Calculated properties

tetragonal CaMoO₄ (112) grown on orthorhombic YCuS₂ (100), fit 2
functional: r2SCAN+rVV10
work of separation: 0.818 J/m²
shortest distance across: 2.14 Å
interface dipole: -0.595 eV